interstitial C near the interface of amorphous HfO2 on amorphous In3GaZn2O8 (0.9 Å into the amorphous In3GaZn2O8 from interface 2, bonded to 3 O at charge +4, bonded to 1 In + 2 O at charge +2) was studied in TASK (remark: one site in one model; one charge is only metastable; includes a wider rearrangement of the stack; not converged with the cell's size; its depth differs with its charge; the same calculation in HSE06 missed its lab check), where its (+4/+3) charge transition level above the VBM of amorphous In₃GaZn₂O₈ equals 3.75 eV.